Relaxed structures from a DFT study of an ordered monolayer of the carboxylic acid C19H38O2 (R-COOH → RCOO* + H*, R = octadecyl, H* on a surface anion) on bare hexagonal La2O3(0001)

They can include metastable forms, forms that only their symmetry keeps from distorting, and reference structures, such as a clean host or a free molecule. Many lattices were held, and may come from another functional. Learned potentials proposed many of the starting structures, and made any amorphous part.

A slab (38 C, 76 H, 12 La and 22 O atoms), relaxed in rev-vdW-DF2 with the first 15 atoms held:
148
Lattice="-5.893 -3.4023 0 0 -6.8046 0 0 0 54" pbc="T T F"
O -1.966 -5.671 1
O -3.93 -2.269 1
O -0.001 -2.269 1
La -3.93 -4.537 1.603
La -0.001 -4.537 1.603
La -1.965 -1.135 1.603
O -3.931 -6.804 3.106
O -0.002 -6.804 3.106
O -1.966 -3.402 3.106
La -1.969 -5.674 4.585
La -3.933 -2.271 4.585
La -0.005 -2.271 4.585
O -3.933 -4.539 5.241
O -0.004 -4.539 5.241
O -1.968 -1.137 5.241
O -3.918 -9.047 7.05
O -1.938 -5.715 7.057
O -0.06 -2.257 7.054
La -1.998 -7.949 7.692
La -3.901 -4.58 7.733
La -0.003 -4.518 7.717
O -5.456 -3.251 9.124
O -4.31 -6.646 9.318
O -2.177 -3.715 9.434
H -0.382 -6.958 9.624
O -1.744 -7.686 10.139
La -3.842 -8.914 10.791
La -0.099 -2.476 10.89
La -2.139 -5.567 11.125
O -0.084 -4.748 11.305
O -4.232 -4.341 11.698
O -3.718 -7.04 12.487
O -2.03 -2.83 12.634
H -4.279 -4.462 12.682
O -0.922 -0.918 12.995
C -1.535 -1.931 13.443
C -4.238 -6.849 13.683
H -0.001 -4.727 13.853
H -4.373 -8.971 13.96
O -4.254 -5.726 14.225
C -4.889 -8.063 14.314
C -1.641 -2.138 14.938
H -1.779 -4.294 14.967
H -3.326 -3.504 14.97
H -0.604 -2.06 15.316
H -2.153 -1.245 15.345
C -2.314 -3.429 15.394
C -4.999 -8.063 15.835
H -0.843 -5.941 15.913
H -5.216 -3.408 15.914
H -5.526 -7.156 16.171
C -5.714 -9.32 16.333
H -3.993 -7.998 16.286
H -2.635 -5.726 16.912
H -4.143 -4.849 16.923
C -2.393 -3.576 16.916
H -1.376 -3.565 17.348
H -2.897 -2.691 17.347
C -3.129 -4.845 17.358
C -5.781 -9.442 17.856
H -1.652 -7.288 17.91
H -0.144 -1.381 17.876
H -4.757 -9.441 18.272
H -0.374 -5.144 18.283
C -0.626 -0.491 18.321
H -3.5 -7.168 18.842
H -4.996 -6.254 18.885
C -3.215 -5.021 18.875
C -3.973 -6.281 19.302
H -2.198 -5.042 19.305
H -3.697 -4.133 19.324
H -0.985 -2.799 19.827
C -0.69 -0.655 19.841
H -2.476 -1.876 19.879
H -1.159 -6.565 20.289
H -5.558 -4.082 20.252
C -1.449 -1.907 20.286
H -4.353 -8.619 20.782
H -5.84 -7.69 20.838
C -4.047 -6.475 20.819
C -4.814 -7.729 21.247
H -3.024 -6.512 21.234
H -4.512 -5.585 21.281
H -1.821 -4.231 21.776
H -3.304 -3.299 21.834
C -1.51 -2.089 21.804
C -2.278 -3.339 22.24
H -0.485 -2.127 22.212
H -1.97 -1.195 22.265
H -5.195 -3.261 22.729
C -4.878 -7.923 22.764
H -0.783 -5.727 22.79
C -5.65 -9.173 23.196
H -3.852 -7.967 23.171
H -5.334 -7.031 23.23
H -2.658 -5.672 23.717
H -4.138 -4.734 23.78
C -2.339 -3.531 23.757
C -3.112 -4.78 24.186
H -1.313 -3.575 24.164
H -2.794 -2.638 24.223
C -5.709 -9.366 24.713
H -1.614 -7.169 24.743
H -0.133 -1.301 24.683
H -4.682 -9.41 25.118
C -0.587 -0.407 25.148
H -0.27 -5.07 25.18
H -3.491 -7.118 25.663
H -4.972 -6.181 25.723
C -3.173 -4.976 25.702
C -3.946 -6.226 26.13
H -2.147 -5.022 26.108
H -3.628 -4.084 26.17
H -0.958 -2.738 26.638
H -2.441 -1.804 26.692
C -0.646 -0.596 26.665
H -1.102 -6.508 27.129
H -5.513 -4.04 27.07
C -1.416 -1.845 27.101
H -4.316 -8.563 27.608
C -4.01 -6.421 27.646
H -5.801 -7.633 27.66
C -4.778 -7.673 28.073
H -2.984 -6.461 28.054
H -4.469 -5.53 28.112
H -1.779 -4.182 28.58
H -3.269 -3.258 28.625
C -1.481 -2.038 28.618
C -2.247 -3.293 29.042
H -0.457 -2.076 29.028
H -1.946 -1.149 29.083
H -5.135 -3.21 29.532
C -4.852 -7.874 29.589
H -0.735 -5.699 29.558
C -5.616 -9.136 29.996
H -3.831 -7.91 30.007
H -5.323 -6.991 30.056
H -2.59 -5.657 30.581
H -4.108 -4.746 30.618
C -2.321 -3.486 30.558
C -3.07 -4.751 30.983
H -1.299 -3.505 30.97
H -2.8 -2.602 31.013
C -5.719 -9.347 31.506
H -0.378 -6.87 31.744
H -4.725 -9.426 31.972
H -0.352 -5.11 31.995
H -3.103 -4.852 32.079

A slab (38 C, 76 H, 12 La and 22 O atoms), relaxed in rev-vdW-DF2 with the first 15 atoms held:
148
Lattice="-5.893 -3.4023 0 0 -6.8046 0 0 0 54" pbc="T T F"
O -1.966 -5.671 1
O -3.93 -2.269 1
O -0.001 -2.269 1
La -3.93 -4.537 1.603
La -0.001 -4.537 1.603
La -1.965 -1.135 1.603
O -3.931 -6.804 3.106
O -0.002 -6.804 3.106
O -1.966 -3.402 3.106
La -1.969 -5.674 4.585
La -3.933 -2.271 4.585
La -0.005 -2.271 4.585
O -3.933 -4.539 5.241
O -0.004 -4.539 5.241
O -1.968 -1.137 5.241
O -3.92 -9.014 7.045
O -0.069 -2.281 7.038
O -1.926 -5.717 7.073
La -5.891 -7.926 7.723
La -3.917 -4.571 7.694
La -1.973 -1.151 7.719
O -5.52 -3.32 9.021
O -4.21 -6.575 9.324
O -2.291 -3.599 9.364
H -0.347 -6.98 9.666
O -1.725 -7.734 10.274
La -3.859 -8.924 10.728
La -2.276 -5.553 10.924
O -0.153 -4.819 10.985
La -0.135 -2.55 10.957
O -4.341 -4.311 11.651
O -3.933 -7.07 12.379
H -4.438 -4.24 12.624
O -2.26 -2.954 12.835
O -2.183 -6.156 13.42
O -0.35 -1.954 13.419
C -3.311 -6.718 13.466
C -1.435 -2.534 13.737
H -5.797 -8.106 14.293
H -4.328 -9.06 14.422
C -4.011 -6.939 14.769
C -4.863 -8.206 14.871
H -4.651 -6.048 14.911
C -1.719 -2.69 15.23
H -1.963 -4.829 15.327
H -3.479 -3.958 15.262
H -2.257 -1.777 15.537
H -3.254 -6.908 15.564
C -2.472 -3.933 15.711
H -0.743 -2.618 15.736
H -0.975 -6.383 16.193
H -5.334 -3.826 16.25
C -5.144 -8.476 16.347
C -5.878 -9.771 16.68
H -5.701 -7.621 16.772
H -4.179 -8.471 16.889
C -2.582 -4.004 17.245
H -4.295 -5.328 17.316
H -2.747 -6.152 17.376
H -3.108 -3.113 17.628
H -1.571 -3.95 17.687
C -3.284 -5.267 17.756
H -1.847 -7.841 18.207
C -0.121 -6.535 18.193
H -0.312 -1.885 18.223
H -0.648 -5.658 18.609
H -5.006 -3.101 18.648
C -0.831 -1.004 18.641
H -3.607 -7.548 19.274
H -5.132 -6.685 19.279
C -3.393 -5.393 19.279
C -4.117 -6.673 19.715
H -2.383 -5.37 19.727
H -3.913 -4.512 19.695
H -1.159 -3.28 20.196
H -2.672 -2.395 20.215
C -0.918 -1.133 20.162
H -1.416 -7.044 20.578
H -5.792 -4.521 20.589
C -1.648 -2.389 20.631
H -4.483 -9.012 21.182
C -4.218 -6.862 21.231
H -0.095 -4.71 21.217
C -4.969 -8.133 21.643
H -3.204 -6.876 21.668
H -4.711 -5.982 21.681
H -1.989 -4.677 22.162
H -3.487 -3.767 22.201
C -1.712 -2.534 22.151
C -2.461 -3.784 22.61
H -0.688 -2.545 22.565
H -2.188 -1.637 22.588
H -5.35 -3.677 23.112
C -5.055 -8.335 23.158
H -0.948 -6.159 23.163
C -5.818 -9.595 23.577
H -4.035 -8.367 23.582
H -5.529 -7.449 23.619
H -2.822 -6.094 24.108
C -2.521 -3.952 24.128
H -4.309 -5.167 24.162
H -1.495 -3.982 24.537
C -3.283 -5.201 24.569
H -2.985 -3.057 24.581
C -5.888 -9.791 25.095
H -1.789 -7.602 25.127
H -0.304 -1.729 25.069
H -4.863 -3.024 25.505
C -0.762 -0.835 25.531
H -0.456 -5.496 25.557
H -3.653 -7.529 26.048
H -5.137 -6.596 26.106
C -3.343 -5.387 26.084
C -4.111 -6.637 26.513
H -2.317 -5.427 26.492
H -3.801 -4.495 26.549
H -1.13 -3.16 27.051
H -2.613 -2.227 27.107
C -0.818 -1.017 27.052
H -1.272 -6.924 27.509
H -5.683 -4.455 27.453
C -1.584 -2.262 27.507
H -4.482 -8.971 27.989
C -4.173 -6.829 28.028
H -0.074 -4.637 28.045
H -3.147 -6.871 28.435
C -4.941 -8.079 28.454
H -4.63 -5.938 28.494
H -1.938 -4.577 29.047
C -1.635 -2.433 29.03
H -3.424 -3.65 29.091
H -0.605 -2.465 29.428
C -2.396 -3.678 29.495
H -2.089 -1.534 29.484
C -5.005 -8.271 29.969
H -0.912 -6.096 30.01
H -5.309 -3.626 29.952
C -5.77 -9.527 30.378
H -3.981 -8.308 30.375
H -5.468 -7.383 30.431
C -2.453 -3.839 31.019
H -2.749 -6.008 31.088
H -4.256 -5.075 31.147
H -1.424 -3.866 31.421
H -5.806 -9.652 31.473
C -3.208 -5.088 31.483
H -2.921 -2.943 31.465
H -3.212 -5.165 32.582

A slab (38 C, 76 H, 12 La and 22 O atoms), relaxed in rev-vdW-DF2 with the first 15 atoms held:
148
Lattice="-5.893 -3.4023 0 0 -6.8046 0 0 0 54" pbc="T T F"
O -1.966 -5.671 1
O -3.93 -2.269 1
O -0.001 -2.269 1
La -3.93 -4.537 1.603
La -0.001 -4.537 1.603
La -1.965 -1.135 1.603
O -3.931 -6.804 3.106
O -0.002 -6.804 3.106
O -1.966 -3.402 3.106
La -1.969 -5.674 4.585
La -3.933 -2.271 4.585
La -0.005 -2.271 4.585
O -3.933 -4.539 5.241
O -0.004 -4.539 5.241
O -1.968 -1.137 5.241
O -5.87 -5.64 7.045
O -2.003 -5.666 7.066
O -3.926 -2.312 7.055
La -3.932 -4.542 7.667
La -0.002 -4.522 7.743
La -1.976 -1.144 7.75
O -3.982 -7.269 9.352
O -0.392 -6.563 9.393
O -1.516 -3.192 9.354
O -3.906 -4.515 10.085
La -4.032 -9.132 10.824
La -5.833 -5.591 10.815
La -1.997 -5.593 10.809
O -2.086 -8.002 11.63
O -0.034 -4.376 11.728
O -5.573 -3.591 12.488
H -2.11 -1.232 12.606
H -5.794 -7.942 12.706
O -3.784 -5.94 12.731
O -2.737 -3.963 12.863
C -3.298 -4.969 13.423
C 0 -6.624 13.696
H -0.62 -1.831 14.13
O -5.608 -8.903 14.176
H -1.889 -7.405 14.221
C -0.832 -0.808 14.487
C -3.316 -5.067 14.944
H -3.655 -7.207 15.058
H -5.103 -6.274 15.149
H -2.253 -5.058 15.259
H -3.725 -4.113 15.328
C -4.061 -6.284 15.503
C -0.744 -0.751 16.007
H -1.136 -2.861 16.149
H -2.575 -1.867 16.222
H -5.585 -4.195 16.333
H -1.132 -6.591 16.375
C -1.532 -1.924 16.583
H -4.414 -8.553 17.044
C -4.049 -6.416 17.032
H -5.865 -7.59 17.13
H -3.008 -6.47 17.398
C -4.833 -7.646 17.516
H -4.469 -5.505 17.497
H -1.871 -4.17 18.092
C -1.529 -2.039 18.102
H -3.338 -3.213 18.171
H -0.491 -2.09 18.473
H -1.959 -7.932 18.554
C -2.307 -3.27 18.563
C -4.87 -7.832 19.037
H -5.217 -3.167 19.008
H -0.791 -5.613 19.084
H -3.84 -7.891 19.431
C -5.655 -9.073 19.48
H -5.307 -6.934 19.511
H -2.684 -5.595 20.021
H -4.156 -4.645 20.094
C -2.349 -3.46 20.076
C -3.13 -4.703 20.498
H -1.319 -3.516 20.47
H -2.791 -2.565 20.55
C -5.708 -9.274 20.999
H -1.624 -7.062 21.033
H -0.152 -1.208 20.962
H -4.679 -9.331 21.398
C -0.596 -7.117 21.433
H -0.258 -4.978 21.474
H -3.521 -7.043 21.957
H -4.994 -6.095 22.026
C -3.188 -4.906 22.01
C -3.968 -6.151 22.431
H -2.161 -4.961 22.413
H -3.634 -4.012 22.484
H -0.986 -2.652 22.914
H -2.46 -1.705 22.981
C -0.653 -0.512 22.951
H -1.099 -6.422 23.424
H -5.519 -3.968 23.353
C -1.433 -1.757 23.383
H -4.355 -8.489 23.903
C -4.027 -6.35 23.945
H -5.831 -7.544 23.966
H -3 -6.402 24.348
C -4.805 -7.595 24.372
H -4.475 -5.456 24.416
H -1.819 -4.097 24.866
H -3.296 -3.153 24.927
C -1.492 -1.955 24.901
C -2.269 -3.202 25.332
H -0.465 -2.006 25.305
H -1.941 -7.867 25.371
C -4.864 -7.787 25.887
H -0.77 -5.585 25.917
H -5.184 -3.123 25.859
C -5.637 -9.032 26.323
H -3.836 -7.833 26.291
H -5.315 -6.892 26.353
H -2.647 -5.537 26.82
C -2.331 -3.395 26.849
H -4.129 -4.6 26.874
C -3.103 -4.643 27.283
H -1.305 -3.439 27.256
H -2.785 -2.501 27.315
C -5.696 -9.216 27.84
H -0.111 -1.15 27.818
H -1.595 -7.024 27.867
H -4.669 -9.255 28.244
C -0.571 -7.062 28.278
H -0.259 -4.919 28.301
H -3.468 -6.979 28.774
H -4.958 -6.054 28.815
C -3.169 -4.834 28.8
C -3.935 -6.087 29.23
H -2.144 -4.873 29.21
H -3.632 -3.944 29.264
H -0.92 -2.586 29.76
H -2.414 -1.673 29.783
C -0.639 -0.444 29.796
H -5.509 -3.878 30.21
C -1.4 -1.703 30.217
H -1.108 -6.362 30.257
C -4.006 -6.269 30.748
H -4.274 -8.439 30.79
H -5.793 -7.528 30.826
C -4.753 -7.53 31.186
H -2.982 -6.284 31.158
H -4.483 -5.381 31.197
C -1.496 -1.898 31.731
H -2.048 -2.818 31.983
H -2.017 -7.86 32.213
H -0.499 -1.972 32.191
H -4.782 -7.623 32.284

A slab (38 C, 76 H, 12 La and 22 O atoms), relaxed in rev-vdW-DF2 with the first 15 atoms held:
148
Lattice="-5.893 -3.4023 0 0 -6.8046 0 0 0 54" pbc="T T F"
O -1.966 -5.671 1
O -3.93 -2.269 1
O -0.001 -2.269 1
La -3.93 -4.537 1.603
La -0.001 -4.537 1.603
La -1.965 -1.135 1.603
O -3.931 -6.804 3.106
O -0.002 -6.804 3.106
O -1.966 -3.402 3.106
La -1.969 -5.674 4.585
La -3.933 -2.271 4.585
La -0.005 -2.271 4.585
O -3.933 -4.539 5.241
O -0.004 -4.539 5.241
O -1.968 -1.137 5.241
O -2.037 -5.688 7.045
O -5.884 -5.608 7.047
O -3.889 -2.311 7.062
La -5.878 -7.976 7.695
La -1.968 -7.934 7.719
La -3.939 -4.544 7.718
O -1.596 -3.348 9.014
O -0.273 -6.568 9.324
O -4.261 -6.986 9.362
H -2.335 -3.535 9.662
O -3.704 -4.277 10.28
La -5.824 -5.507 10.697
La -2.106 -5.927 10.874
O -2.125 -1.41 10.934
La -4.253 -8.915 11.007
O -0.486 -4.301 11.66
O -4.118 -6.451 12.512
O -5.888 -3.758 12.472
H -0.597 -4.256 12.631
O -2.365 -5.44 13.455
C -3.408 -6.14 13.56
C -5.323 -3.369 13.575
O -4.307 -2.625 13.561
H -1.135 -7.247 14.733
H -3.44 -7.762 14.886
H -4.92 -6.849 14.897
C -3.822 -6.723 14.892
C -0.044 -0.447 14.871
H -5.661 -4.914 14.976
C -5.521 -9.871 16.113
C -3.329 -5.975 16.126
H -2.234 -5.874 16.083
H -0.047 -5.447 16.058
H -3.711 -4.941 16.123
H -4.424 -2.939 16.117
H -3.324 -7.708 17.423
H -1.173 -7.279 17.4
H -4.844 -6.822 17.424
C -3.744 -6.683 17.416
H -5.561 -4.772 17.437
C -0.078 -0.345 17.406
C -5.553 -9.804 18.671
C -3.319 -5.948 18.686
H -2.225 -5.807 18.683
H -0.089 -5.38 18.659
H -3.741 -4.928 18.681
H -4.454 -2.856 18.668
H -3.315 -7.692 19.97
H -1.17 -7.264 19.957
H -4.839 -6.81 19.965
C -3.74 -6.668 19.967
H -5.544 -4.735 19.96
C -0.076 -0.314 19.955
C -5.55 -9.791 21.231
C -3.323 -5.942 21.245
H -2.229 -5.798 21.247
H -0.086 -5.367 21.231
H -3.748 -4.923 21.245
H -4.452 -2.843 21.231
H -3.317 -7.693 22.518
H -1.17 -7.263 22.506
H -4.843 -6.813 22.518
C -3.744 -6.671 22.521
H -5.545 -4.735 22.503
C -0.076 -0.314 22.507
C -5.553 -9.802 23.79
C -3.328 -5.95 23.803
H -2.234 -5.806 23.806
H -0.087 -5.377 23.795
H -3.753 -4.931 23.807
H -4.454 -2.856 23.794
H -3.321 -7.704 25.073
H -1.179 -7.278 25.055
H -4.849 -6.828 25.071
C -3.75 -6.683 25.076
H -5.555 -4.752 25.054
C -0.085 -0.331 25.061
C -5.565 -9.824 26.348
C -3.339 -5.963 26.36
H -2.245 -5.817 26.366
H -0.098 -5.398 26.355
H -3.766 -4.945 26.363
H -4.466 -2.878 26.356
H -3.336 -7.72 27.627
H -1.196 -7.304 27.603
H -4.862 -6.84 27.626
C -3.763 -6.697 27.632
H -5.571 -4.778 27.607
C -0.102 -0.356 27.615
C -5.588 -9.853 28.905
C -3.351 -5.981 28.918
H -2.257 -5.839 28.926
H -0.124 -5.429 28.914
H -3.775 -4.962 28.922
H -4.49 -2.904 28.918
H -3.357 -7.74 30.18
H -1.219 -7.338 30.158
H -4.88 -6.858 30.175
C -3.781 -6.717 30.186
H -5.593 -4.81 30.161
C -0.125 -0.39 30.17
C -5.612 -9.886 31.46
C -3.377 -6.008 31.48
H -2.282 -5.866 31.496
H -0.145 -5.461 31.466
H -3.801 -4.99 31.49
H -4.514 -2.94 31.472
H -3.392 -7.784 32.714
H -1.244 -7.365 32.719
H -4.916 -6.904 32.706
C -3.817 -6.761 32.734
H -5.617 -4.837 32.726
C -0.15 -0.417 32.728
C -5.632 -9.9 34.009
C -3.432 -6.083 34.049
H -0.165 -5.475 34.004
H -4.533 -2.953 34.013
H -2.338 -5.941 34.089
H -3.858 -5.065 34.081
H -3.471 -7.896 35.218
H -4.992 -7.015 35.211
H -1.253 -7.357 35.289
C -3.897 -6.877 35.272
H -5.629 -4.831 35.295
C -0.16 -0.411 35.291
C -5.628 -9.874 36.557
C -3.537 -6.244 36.615
H -0.178 -5.462 36.592
H -4.533 -2.945 36.597
H -2.449 -6.135 36.731
H -3.978 -5.241 36.719
H -3.902 -6.857 37.456
H -0.046 -0.201 37.469

A slab (12 La and 18 O atoms), relaxed in rev-vdW-DF2 with the first 15 atoms held:
30
Lattice="-5.893 -3.4023 0 0 -6.8046 0 0 0 54" pbc="T T F"
O -1.966 -5.671 1
O -3.93 -2.269 1
O -0.001 -2.269 1
La -3.93 -4.537 1.603
La -0.001 -4.537 1.603
La -1.965 -1.135 1.603
O -3.931 -6.804 3.106
O -0.002 -6.804 3.106
O -1.966 -3.402 3.106
La -1.969 -5.674 4.585
La -3.933 -2.271 4.585
La -0.005 -2.271 4.585
O -3.933 -4.539 5.241
O -0.004 -4.539 5.241
O -1.968 -1.137 5.241
O -1.969 -5.678 7.031
O -3.931 -2.271 7.038
O -0.007 -2.269 7.031
La -3.931 -4.541 7.692
La -0.005 -4.537 7.693
La -1.967 -1.137 7.696
O -3.945 -6.805 9.179
O -0.002 -6.804 9.188
O -1.968 -3.418 9.178
La -1.966 -5.672 10.697
La -3.937 -2.275 10.693
La 0 -2.272 10.696
O -3.932 -4.541 11.314
O -0.006 -4.54 11.316
O -1.97 -1.14 11.3

A slab (38 C, 76 H, 16 La and 28 O atoms), relaxed in rev-vdW-DF2 with the first 20 atoms held:
158
Lattice="3.9286 6.8046 0 -3.9286 6.8046 0 0 0 54" pbc="T T F"
O -0.001 4.536 1
O -1.966 7.938 1
O 1.963 7.938 1
O -0.001 11.341 1
La -0.001 2.267 1.603
La -1.965 5.67 1.603
La 1.963 5.67 1.603
La -0.001 9.072 1.603
O 1.962 3.402 3.106
O -0.002 6.805 3.106
O 3.926 6.805 3.106
O 1.962 10.207 3.106
La -0.005 4.533 4.585
La -1.969 7.936 4.585
La 1.96 7.936 4.585
La -0.005 11.338 4.585
O -0.004 2.265 5.241
O -1.969 5.668 5.241
O 1.96 5.668 5.241
O -0.004 9.07 5.241
O 1.981 7.955 6.961
O 0.017 11.358 6.962
O -0.045 4.508 7.246
O -2.01 7.91 7.247
La 1.998 5.695 7.71
La 0.033 9.097 7.71
La -0.074 2.218 7.761
La -2.038 5.62 7.761
O 1.633 9.991 9.249
O 3.597 6.59 9.251
O 0.386 7.137 9.387
O -1.578 10.539 9.387
O 0.207 2.28 10.286
O -1.757 5.681 10.285
La 0.188 4.541 10.682
La -1.777 7.942 10.68
La 2.079 8.077 10.724
La 0.115 11.478 10.724
O 1.971 5.804 11.775
O 0.004 9.206 11.775
O -1.279 3.28 12.563
O -3.239 6.685 12.564
H 1.931 5.563 12.722
H -0.034 8.964 12.721
O 0.911 3.485 12.99
O -1.047 6.879 12.986
C -0.252 3.091 13.319
C -2.211 6.491 13.318
H 2.323 7.499 14.002
H 0.361 10.902 14.001
H 1.353 8.875 14.555
H -0.608 12.279 14.554
C -0.436 2.392 14.653
C -2.397 5.793 14.653
C 2.267 8.294 14.77
C 0.305 11.696 14.769
H 0.491 1.836 14.869
H -1.47 5.237 14.869
H -0.485 3.19 15.421
H -2.446 6.592 15.42
H 0.996 5.923 15.582
H -0.968 9.327 15.58
H 1.991 3.9 16.095
H 0.026 7.3 16.097
C 2.159 7.66 16.157
C 0.196 11.063 16.156
C 0.951 6.74 16.33
C -1.013 10.144 16.328
H 3.085 7.096 16.38
H 1.121 10.497 16.379
H 2.113 8.464 16.919
H 0.15 11.867 16.918
H -0.321 4.417 17.223
H -2.288 7.821 17.221
H 0.686 2.408 17.738
H -1.277 5.808 17.739
C 0.861 6.153 17.739
C -1.104 9.556 17.737
C -0.349 5.246 17.957
H 1.787 5.589 17.963
C -2.315 8.65 17.955
H -0.178 8.991 17.961
H 0.832 6.98 18.476
H -1.133 10.383 18.475
H -1.586 2.915 18.838
H -3.55 6.318 18.837
C -0.428 4.664 19.368
H 3.331 7.694 19.355
C -2.393 8.067 19.366
H 1.367 11.096 19.356
C -1.628 3.74 19.577
H 0.506 4.113 19.593
C -3.592 7.143 19.576
H -1.459 7.516 19.59
H -0.47 5.492 20.104
H -2.435 8.895 20.102
H 1.086 8.195 20.452
H -0.877 11.597 20.452
C -1.706 3.152 20.985
H 2.059 6.16 20.962
C -3.669 6.555 20.984
H 0.093 9.562 20.962
H -0.768 2.609 21.211
C 2.998 5.618 21.189
H -2.73 6.012 21.209
C 1.032 9.021 21.189
H 0.208 0.574 21.723
H -1.759 3.977 21.724
H 1.796 3.262 22.076
H -0.169 6.662 22.074
H 0.795 4.626 22.579
H -1.172 8.026 22.575
C 0.955 8.436 22.599
C -1.007 11.839 22.599
C 1.737 4.092 22.808
C -0.23 7.492 22.806
H 1.896 7.9 22.828
H -0.065 11.304 22.827
H 2.863 5.862 23.334
H 0.895 9.263 23.334
H 0.548 1.734 23.717
H -1.421 5.134 23.712
H -0.459 3.097 24.207
C 1.667 3.516 24.222
H -2.429 6.498 24.202
C -0.304 6.917 24.219
C 0.486 2.57 24.441
C -1.485 5.97 24.437
H 0.64 6.387 24.45
H -1.318 9.79 24.45
H -0.365 7.749 24.948
H 1.608 4.347 24.952
H 3.25 7.013 25.36
H 1.276 10.414 25.353
H 2.225 8.365 25.846
H 0.252 11.766 25.84
C 0.417 2.005 25.86
C -1.555 5.405 25.855
H -0.607 4.885 26.089
C 3.176 7.851 26.082
H -2.563 8.291 26.094
C 1.203 11.251 26.075
H 0.347 2.841 26.585
H -1.624 6.24 26.58
H 2.034 5.461 26.996
H 0.06 8.861 26.985
H 0.987 6.788 27.541
C 3.114 7.286 27.502
H -0.987 10.187 27.532
C 1.14 10.685 27.494
H -1.828 3.385 27.727
C 1.962 6.302 27.706
H -3.783 6.791 27.734
C -0.012 9.7 27.696
H 3.022 8.12 28.223
H 1.048 11.517 28.216
H 1.96 5.881 28.723
H -0.014 9.277 28.713

A slab (38 C, 76 H, 16 La and 28 O atoms), relaxed in rev-vdW-DF2 with the first 20 atoms held:
158
Lattice="3.9286 6.8046 0 -3.9286 6.8046 0 0 0 54" pbc="T T F"
O -0.001 4.536 1
O -1.966 7.938 1
O 1.963 7.938 1
O -0.001 11.341 1
La -0.001 2.267 1.603
La -1.965 5.67 1.603
La 1.963 5.67 1.603
La -0.001 9.072 1.603
O 1.962 3.402 3.106
O -0.002 6.805 3.106
O 3.926 6.805 3.106
O 1.962 10.207 3.106
La -0.005 4.533 4.585
La -1.969 7.936 4.585
La 1.96 7.936 4.585
La -0.005 11.338 4.585
O -0.004 2.265 5.241
O -1.969 5.668 5.241
O 1.96 5.668 5.241
O -0.004 9.07 5.241
O -0.01 4.508 6.962
O -0.01 11.309 6.961
O -1.965 7.979 7.228
O 1.961 7.983 7.266
La -1.974 5.62 7.714
La 1.958 5.619 7.706
La 0.011 2.349 7.751
La -0.006 9.153 7.77
O 1.999 3.794 9.24
O -1.963 3.777 9.259
O -0.108 6.284 9.386
O -0.084 13.098 9.399
O 0.104 2.086 10.247
O 0.077 8.853 10.315
La -0.058 4.358 10.719
La -1.899 7.744 10.722
La 2.07 7.767 10.65
La -0.064 11.148 10.729
O -2.055 5.537 11.786
O 1.845 5.614 11.779
O -1.486 2.767 12.57
O -1.501 9.703 12.577
H -1.904 5.744 12.73
H 2.051 5.702 12.73
O -0.366 0.85 12.881
O -0.74 7.652 13.063
C -0.72 2.006 13.277
C -0.879 8.882 13.352
H 0.634 4.365 13.999
H 0.603 11.229 14.006
H -1.049 4.513 14.533
C -0.253 2.5 14.635
H -1.065 11.407 14.577
C -0.305 9.382 14.664
C -0.09 4.016 14.76
H 0.642 8.843 14.835
C -0.11 10.89 14.78
H 0.682 1.972 14.883
H -1.002 2.147 15.372
H -0.991 9.028 15.459
H 1.328 6.299 15.571
H -2.591 6.352 15.594
H -0.351 6.464 16.078
H 3.587 6.512 16.11
C 0.392 4.431 16.15
C 0.402 11.287 16.164
C 0.593 5.938 16.318
C -3.324 5.985 16.34
H 1.339 3.908 16.385
H 1.352 10.759 16.373
H -0.336 4.077 16.908
H -0.313 10.926 16.931
H -1.932 8.234 17.235
H 1.984 8.201 17.204
H 0.311 1.576 17.739
C 1.057 6.317 17.726
H 0.3 8.347 17.714
C -2.862 6.352 17.75
C 1.247 7.819 17.938
H -1.915 5.825 17.977
H 2.005 5.791 17.954
C -2.673 7.852 17.966
H 0.323 5.938 18.465
H 0.33 12.775 18.485
H -1.288 3.26 18.825
H -1.279 10.091 18.852
H 0.963 3.439 19.348
C 1.709 8.184 19.349
H 0.955 10.214 19.326
C -2.215 8.214 19.378
H -1.271 7.684 19.607
H 2.656 7.656 19.575
C -2.022 9.715 19.584
C 1.901 9.686 19.558
H -2.955 7.836 20.111
H 0.973 7.804 20.085
H -0.643 5.133 20.442
H -0.64 11.964 20.464
H -2.33 5.281 20.938
C -1.573 3.252 20.969
H 1.602 5.31 20.959
C -1.572 10.086 20.995
H -0.628 2.726 21.202
C -1.385 4.756 21.174
C 2.546 4.784 21.196
H -0.627 9.559 21.231
H 1.614 2.905 21.727
H 1.616 9.679 21.703
H 0.001 0.231 22.081
H -0.003 7.01 22.061
C -0.934 5.128 22.586
H -1.691 7.157 22.556
H 2.242 7.185 22.576
C -0.932 11.96 22.608
H 0.011 4.603 22.822
C -0.746 6.631 22.791
C 3.186 6.658 22.812
H 0.012 11.434 22.844
H -1.676 4.75 23.318
H 2.254 4.779 23.339
H 0.639 2.102 23.712
H 0.636 8.882 23.691
H -1.049 2.249 24.205
C -0.296 6.999 24.205
C 3.635 7.024 24.226
H -1.053 9.029 24.181
C -0.105 1.721 24.439
H 0.649 6.473 24.439
C -0.109 8.501 24.417
H -3.278 6.497 24.459
H -1.038 6.618 24.934
H 2.892 6.643 24.954
H 1.291 3.953 25.342
H 1.287 10.736 25.315
H -0.394 4.117 25.841
C 0.337 8.863 25.834
H -0.397 10.902 25.814
C 0.342 2.079 25.856
C 0.541 10.363 26.045
C 0.545 3.578 26.071
H -2.645 8.349 26.088
H 1.278 8.329 26.07
H -0.403 1.701 26.583
H -0.409 8.489 26.562
H -1.96 5.798 26.932
H 1.971 5.815 26.967
C 1.004 3.932 27.486
H 0.297 5.998 27.528
C 1.001 10.722 27.459
H 0.296 12.788 27.494
H 1.935 3.38 27.712
C -2.703 5.416 27.652
C 1.228 5.43 27.685
H 1.932 10.171 27.686
H 0.255 3.568 28.214
H 0.252 10.361 28.189
H -2.336 5.648 28.665
H 1.594 5.658 28.699
